Calculated properties

YTiAu6 [Pmm2], neutral Y vacancy, 32-atom cell by PBEsol => electronic density of states near the Fermi level (within about 0.4 eV) 0.558 states/eV per atom
NiCu3Al2 [P3m1], Si substituting for Al (site 3 of 4), 25% Si by v2-sregTM (remark: doubtful: the cells may be in different spin or electronic states, so their differences needn't come from the stated change) => electronic density of states near the Fermi level (within about 0.4 eV) 0.509 states/eV per atom, net spin magnetic moment per cell 0.411 μ_B
MgBeZn2O4 [I-42m], (100) surface, 11.0 Å film by r²SCAN => calculated min. direct gap 1.212 eV
AgRh3Pt5 [Fmm2, #42] by vdW-DF-cx (remark: doubtful: it includes the strain energy of another functional's geometry) => ΔEf 0.06 eV atom⁻¹
Cd2Zn5S6Se [R3m, #160], neutral sulfur-site vacancy (site 5 of 6), 42-atom cell by HSE06 => average outward relaxation of the first-neighbor shell around the defect -0.179 angstrom, maximum host-atom displacement Δr_max 0.892 angstrom
Li2SrAsH [Cmcm, #63], neutral hydrogen-site vacancy, 40-atom cell by LDA => net spin magnetic moment per cell 1 μ_B, max. atomic spin moment ms 0.115 μ_B
HfZrGe2 (0 1 0) surface [Pmc2_1, #26], 16.0 Å film by r²SCAN => nearest-neighbor distance averaged over all atoms 2.670 angstrom, z_max − z_min of the slab's atomic positions 15.22 angstrom, shortest nearest-neighbor distance 2.580 angstrom
Ag2GaAlTe4 [Fmm2, #42] by HSE06 => unit-cell parameter a 8.645 angstrom, lattice parameter b 8.647 angstrom, lattice constant c 13.19 angstrom, density 5.543 g/cm^3, nearest-neighbor distance averaged over all atoms 2.685 angstrom, mean bond length at the Ag site for 4-fold coordination 2.783 angstrom
PbSnS2 [R3m, #160], tin-site gallium, 1 in 7 by r²SCAN => calculated largest eigenvalue gap in the neighborhood of the Fermi level 0.209 eV, calculated E_LUMO − E_HOMO 0.000 eV [lab value: undoped PbSnS2 (Pnma): optical gap 1.05 eV]
RbAgHgSe2 (0 1 0) surface [C2/m, #12], 4.4 Å film by LDA => VBM depth below vacuum 4.86 eV
LuAuSi (11-20) surface [P-6m2, #187], 8.5 Å film by HSE06 => calculated bandgap energy 0.00 eV
Ni9InSn2 [P4/mmm], neutral Ni vacancy (site 3 of 4), 48-atom cell by r²SCAN => average outward relaxation of the first-neighbor shell around the defect -0.008 angstrom, maximum host-atom displacement Δr_max 0.080 angstrom